YCuOSe in P4/nmm, (101) surface, ending in Se over CuO, from the bulk band edges; r2SCAN; valence band maximum below the vacuum level 4.97 eV
perovskite CdCsF3 (210), outermost layer F (out of CdF2), subsurface Cs (out of CsF) and CdF2, from the bulk band edges; HSE06; CBM depth below vacuum 2.67 eV